crystal, symmetry, theory, remark, "energy of mixing ΔE_mix (reference states: Ga5Al3Sb8 and Ga5Al3As8, both in space group Amm2) [meV/atom]"
orthorhombic Ga5Al3Sb2As6, Amm2, M06-SX, doubtful: it includes the strain energy of another functional's geometry, 17.65